First-principles data

Crystal & Case & Functional & Remark & Result \\
\hline
CHC(CF3)O adsorbed on Ir(100) & - & optB88-vdW//rev-vdW-DF2 & the same calculation in rev-vdW-DF2 missed its lab check & energy of formation from CH4(g), H2O(g), HF(g) and H2(g) 3.95 eV \\
N_O substitutional defect near the Al2O3/GaN(0001) interface & 4.7 Å into the amorphous Al2O3 from interface 1, the Ga face, (0001), of GaN against Al2O3, at a site bonded to 3 Al, Fermi level at the VBM of GaN, against N2 molecules and O2 molecules & HISS & one site in one model; not checked against measurements & defect formation energy in charge state +1 5.11 eV; defect formation energy in charge state 0 5.39 eV; defect formation energy in charge state -1 6.96 eV \\
interstitial O near the SiO2/GaN(1-100) interface & 0.7 Å into the amorphous SiO2 from interface 1, bonded to 2 Ga + 1 Si at charge +2, bonded to 1 Ga + 1 Si at charge -2, Fermi level at the VBM of GaN, against O2 molecules & r²SCAN & one site in one model; includes a wider rearrangement of the stack; the defect moves or rebonds away from this site; not checked against measurements & defect formation energy in charge state +2 -0.86 eV; defect formation energy in charge state +1 -0.44 eV \\
Al(CH2CHCH2)(N(CH3)2) on the Al-termination of NiAl(100) & - & optB88-vdW//rev-vdW-DF2 & the same calculation in rev-vdW-DF2 missed its lab check & energy of formation from Al(s), CH4(g), NH3(g) and H2(g) 1.80 eV \\
a Si vacancy near the interface of HfSiO4 on Si(001) & 1.8 Å into the Si from interface 1, the upper (001) face of Si against HfSiO4, at a site bonded to 4 Si, Fermi level at the VBM of Si, against Si & r²SCAN & one site in one model; a nearby site is lower; a lower state of another sort isn't counted; the defect moves or rebonds away from this site; not checked against measurements & defect formation energy in charge state +2 2.67 eV \\
CH2 adsorbed on Si-terminated IrSi(011) (axes b < a < c) precovered with 8.9 CH3 per nm² & simulation cell of 1.57 nm² in the surface plane & optB88-vdW//rev-vdW-DF2 & the same calculation in rev-vdW-DF2 missed its lab check on clean surfaces; the layer has a lower arrangement that the search missed & reaction energy of formation from gaseous CH4 and gaseous H2 1.13 eV; adsorption energy difference from the bare surface (positive if weaker) 0.31 eV \\
near-interface V_Si in a SiO2/Si0.75Ge0.25(001) stack (Si0.75Ge0.25 strained to Si) & z = 7.8 Å into Si0.75Ge0.25 from interface 1, NN: 1 Ge + 3 Si, E_F = Si0.75Ge0.25 VBM, against Si & HSE06 & one site in one model; not checked against measurements & defect formation energy in charge state +2 4.21 eV; defect formation energy in charge state +1 3.82 eV; defect formation energy in charge state 0 3.66 eV; defect formation energy in charge state -1 4.11 eV; defect formation energy in charge state -2 4.82 eV \\
interstitial O atom in the vicinity of the a-La2O3/a-SiO2 interface & 2.7 Å into the amorphous La2O3 from interface 1, bonded to 2 La + 1 O at charge 0, bonded to 3 La + 1 Si at charge -2, Fermi level at the VBM of amorphous La2O3, against O2 molecules & HISS & one site in one model; includes a wider rearrangement of the stack; the defect moves or rebonds away from this site; not converged with the cell's size; not checked against measurements & defect formation energy in charge state -2 3.96 eV \\
CCHCC adsorbed on Al/Ru-terminated RuAl(110) & - & r2SCAN+rVV10//rev-vdW-DF2 & the same calculation in rev-vdW-DF2 missed its lab check; the slab's lower magnetic state isn't used & reaction energy of formation from gaseous CH4 and gaseous H2 5.69 eV \\
O vacancy close to the GaN(0001)/Al2SiO5 interface & 4.0 Å into the amorphous Al2SiO5 from interface 1, the Ga face, (0001), of GaN against Al2SiO5, at a site bonded to 2 Al + 1 Si, Fermi level at the VBM of GaN, against O2 molecules & HSE06 & one site in one model; a nearby site is lower; a lower state of another sort isn't counted; includes a wider rearrangement of the stack; not checked against measurements & defect formation energy in charge state +1 3.87 eV \\
near-interface N_O in an a-Al2O3/a-In3GaZn2O8 stack & 2.4 Å into the amorphous In3GaZn2O8 from interface 1, at a site bonded to 2 Ga + 1 Zn, Fermi level at the VBM of amorphous In3GaZn2O8, against N2 molecules and O2 molecules & HSE06 & one site in one model; includes a wider rearrangement of the stack; not converged with the cell's size; not checked against measurements & defect formation energy in charge state +3 -0.78 eV; defect formation energy in charge state +1 3.06 eV \\
O vacancy in the vicinity of the a-Al2O3/a-HfO2 interface & site with 1 Al and 2 Hf neighbors in amorphous HfO2, 0.9 Å away from interface 1, electron chemical potential at the a-HfO2 VBM, with respect to O2 molecules & HISS & one site in one model; the defect moves or rebonds away from this site; not converged with the cell's size; a lower structure may be missing; not checked against measurements & defect formation energy in charge state +2 -2.63 eV \\